Simulation summary

Formula	System	Method	Remark	Bond-averaged Cl–Pd ICOHP for added Cl with 3-fold Pd coordination in an fcc hollow [eV]	Average Cl-Pd bond order (ICOBI) for added Cl at an fcc hollow site bonded to 3 Pd
Cl/Pd(111) with 5.1 Cl atoms nm⁻² adsorbed on the originally clean surface	cell area 0.79 nm²	r2SCAN+rVV10	from a provisional projection; its electronic state is in doubt; r2SCAN+rVV10's magnetism here may be an artefact	-1.58	0.24